With LDA, we obtain for cubic Al1 Li1 Si1 in F-43m, #216 ((110) biaxial strain, ε = +1%) an E(ε) − E(0) of 1.698 meV/atom and an average in-plane stress (σ_xx + σ_yy)/2 (tensile > 0) of 1.591 GPa. Calculations on rhombohedral C in R-3m, #166 (biaxially strained by +2.4% in the (0001) plane, cell otherwise fixed) with GFN1-xTB (tight binding) yield an E(ε) − E(0) of 43.02 meV/atom and an average in-plane stress (σ_xx + σ_yy)/2 (tensile > 0) of 31.44 GPa. With PET-OMat-S (machine-learned potential), we obtain for MgHgS2 in P-4m2 (+1% biaxial strain in the (001) plane) an E(ε) − E(0) of 0.674 meV/atom and an average in-plane stress (σ_xx + σ_yy)/2 (tensile > 0) of 0.419 GPa. With PBE, we obtain for fcc La ((001) biaxial strain, ε = +2%) (remark: doubtful) an E(ε) − E(0) of 3.128 meV/atom. With r2SCAN, we obtain for As1 Ga1 (uniaxial ε_[110] = -1.5%, ε_⊥ = 0) an E(ε) − E(0) of 2.479 meV/atom and a uniaxial normal stress (compression negative) of -2.237 GPa. With LDA, we obtain for trigonal Al2 Ga1 P2 Sb1 in P3m1, #156 ([0001] axis strained uniaxially by +2%) an E(ε) − E(0) of 3.759 meV/atom and a uniaxial normal stress (compression negative) of 2.694 GPa. With PET-OMat-S (machine-learned potential), we obtain for tetragonal Mg1 O3 Zn2 in I4/mmm, #139 (uniaxial ε_[001] = -2.25%, ε_⊥ = 0) an E(ε) − E(0) of 4.000 meV/atom and a uniaxial normal stress (compression negative) of -5.943 GPa. Calculations on bcc V ((001) biaxial strain, ε = -1%) with MEAM (force field) yield an E(ε) − E(0) of 1.993 meV/atom and an average in-plane stress (σ_xx + σ_yy)/2 (tensile > 0) of -2.288 GPa. With PET-OMAD-S (machine-learned potential), we obtain for α-quartz SiO2 in P3121, #152 ((0001) biaxial strain, ε = -2.4%) an E(ε) − E(0) of 3.814 meV/atom and an average in-plane stress (σ_xx + σ_yy)/2 (tensile > 0) of -2.033 GPa. With r2SCAN+D3(BJ), we obtain for zinc-blende AlP ((110) biaxial strain, ε = -1.6%) an E(ε) − E(0) of 6.227 meV/atom and an average in-plane stress (σ_xx + σ_yy)/2 (tensile > 0) of -3.109 GPa. Calculations on tetragonal C2 Ca1 in I4/mmm, #139 ((100) biaxial strain, ε = +0.8%) with PET-OMAD-S (machine-learned potential) yield an E(ε) − E(0) of 1.114 meV/atom and an average in-plane stress (σ_xx + σ_yy)/2 (tensile > 0) of 1.427 GPa. Calculations on antifluorite Rb2Se in Fm-3m, #225 ((001) biaxial strain, ε = -1.5%) with r2SCAN yield an E(ε) − E(0) of 1.772 meV/atom and an average in-plane stress (σ_xx + σ_yy)/2 (tensile > 0) of -0.425 GPa. With r2SCAN, we obtain for rock-salt YAs in Fm-3m (-1.5% biaxial strain in the (001) plane) an E(ε) − E(0) of 7.549 meV/atom and an average in-plane stress (σ_xx + σ_yy)/2 (tensile > 0) of -3.402 GPa. With r2SCAN, we obtain for O3-NaCoO2 (biaxially strained by +1% in the (0001) plane, cell otherwise fixed) an E(ε) − E(0) of 2.452 meV/atom and an average in-plane stress (σ_xx + σ_yy)/2 (tensile > 0) of 4.354 GPa. With LDA, we obtain for NaNO2 in Imm2 (+0.5% biaxial strain in the (010) plane) an E(ε) − E(0) of 0.124 meV/atom and an average in-plane stress (σ_xx + σ_yy)/2 (tensile > 0) of 0.325 GPa. With PBE, we obtain for wurtzite BP ((0001) biaxial strain, ε = +1%) an E(ε) − E(0) of 3.178 meV/atom and an average in-plane stress (σ_xx + σ_yy)/2 (tensile > 0) of 4.379 GPa. With PET-OMat-S (machine-learned potential), we obtain for hcp Cd (uniaxial ε_[0001] = +1.6%, ε_⊥ = 0) (remark: doubtful: it relaxed to a cell whose proportions differ from the given one's by over 8%) an E(ε) − E(0) of 0.799 meV/atom and a uniaxial normal stress (compression negative) of 0.675 GPa. Calculations on galena (PbS) (biaxially strained by +3% in the (001) plane, cell otherwise fixed) with PBE yield an E(ε) − E(0) of 18.86 meV/atom and an average in-plane stress (σ_xx + σ_yy)/2 (tensile > 0) of 3.477 GPa. Calculations on rock-salt LaSe in Fm-3m, #225 ((001) biaxial strain, ε = +0.5%) with PET-OMat-S (machine-learned potential) yield an E(ε) − E(0) of 0.800 meV/atom and an average in-plane stress (σ_xx + σ_yy)/2 (tensile > 0) of 0.884 GPa. With spline MEAM (force field), we obtain for alpha-Ti in P63/mmc (-3.6% biaxial strain in the (0001) plane, other dimensions held) an E(ε) − E(0) of 45.45 meV/atom and an average in-plane stress (σ_xx + σ_yy)/2 (tensile > 0) of -12.95 GPa. With modified Tersoff (force field), we obtain for hexagonal diamond Si (biaxially strained by +3% in the (10-10) plane, cell otherwise fixed) an E(ε) − E(0) of 25.99 meV/atom and an average in-plane stress (σ_xx + σ_yy)/2 (tensile > 0) of 6.455 GPa. With PBEsol, we obtain for MgBe2N2 in P-3m1 (+1% uniaxial strain along [0001]) an E(ε) − E(0) of 0.804 meV/atom and a uniaxial normal stress (compression negative) of 3.862 GPa. With PET-OMat-S (machine-learned potential), we obtain for alpha-AlF3 in R-3c (-3% biaxial strain in the (0001) plane) an E(ε) − E(0) of 3.992 meV/atom and an average in-plane stress (σ_xx + σ_yy)/2 (tensile > 0) of -1.874 GPa. Calculations on D022 VAl3 ([110] axis strained uniaxially by -0.8%) with MACE-MPA-0 (machine-learned potential) yield an E(ε) − E(0) of 0.809 meV/atom and a uniaxial normal stress (compression negative) of -2.304 GPa.